DFT results

NaLiZnTe2 in P3m1 was studied in HSE06, where its calculated band gap equals 1.8 eV.

AcSiBr in P-3m1 was studied in PBE, where its net magnetic moment equals 0.0 μB per atom.

Sr2PtH4 in I4/mmm was studied in PBEsol, where its volume equals 16 Å³ per atom.

Within r2SCAN, NaScS2 in P63/mmc is found to have a net magnetic moment of 0.0 μB per atom.

Within Boltzmann equation in PET-OMAD (on a structure that the potential relaxed and DFT didn't), Sc2SeS2 in Immm (temperature: 300) is found to have a free path beyond which half of the heat is carried at 300 K by the Boltzmann equation in a learned potential of 28.4 nm.

Within the Bethe-Salpeter equation (on r2SCAN's bands), ordered Hg0.5Zn0.5Cl2 in I-4 is found to have a binding energy of the lowest singlet exciton by the Bethe-Salpeter equation of 0.742 eV, a height of the first bright exciton above the lowest singlet of 0.000 meV, a total oscillator strength of the first bright exciton of 1.36 per nm³ and a height of the lowest singlet exciton above the lowest triplet of 472.7 meV.

Within an optimally tuned hybrid (PBE-based, with a spin-orbit correction), Tl2ReNCl4 in P4mm is found to have a calculated excess of the least direct gap over the band gap, by the optimally tuned hybrid of 0.00 eV.

O-phase Ti2NbAl was studied in r2SCAN+rVV10, where its frequency of ⁹³Nb's highest NQR line equals 2.38 MHz.

boron monohydride in Fmmm was studied in r2SCAN, where its formation energy equals 0.2 eV per atom.

BaLa2Se4 in I-42d was studied in HSE06, where its calculated band gap equals 2.6 eV.

Within r2SCAN, Ba5Ga in P-62m is found to have a calculated band gap of 0.0 eV.

TlC2O2 in C2/m was studied in r2SCAN, where its formation energy equals -0.7 eV per atom.